Q: What does r2SCAN ΔSCF on r2SCAN+rVV10 geometries give for a surface Cu atom (bonded to 9 Cu, and to Al and Cl of the adsorbate; 0.1 Å above the adsorbate-free surface's top heavy atom) beside reacted Al2Cl6 (split into Al2Cl5 (on Cu) and Cl (on Cu)) on uncovered (111) face of copper (coverage 1.14 per nm²) (remark: its lab check passed, but had no case like this; other products may be lower)?
A: The Cu 2p3/2 core-level binding energy relative to E$_{F}$ (calibrated against one experimental peak) is 932.73 eV, the Cu 2p3/2 CLS relative to the substrate component is -0.07 eV, the Cu 2p3/2 XPS shift due to initial-state effects, measured from the substrate's own peak is -0.13 eV and the Cu 2p3/2 final-state shift vs. the substrate line is 0.06 eV.